First-principles data

Formula; Space group; Case; Theory; Remark; Result
Cd2AsI; -; free-standing 2D crystal, bilayer, 180° twist, I above a hollow site; DFT-LDA; doubtful; work function 4.56 eV
ordered In0.5Ga0.5Te; -; free-standing 2D crystal; PBE+D3(BJ); -; calculated smallest direct gap 1.332 eV
Hf2AlAsTe2; P-4m2; -; DFT (PBE); -; formation energy -0.71 eV/atom
Sr2NbTiO6; P4/mmm; -; DFT (PBE); doubtful: it includes the strain energy of another functional's geometry; formation energy -2.99 eV/atom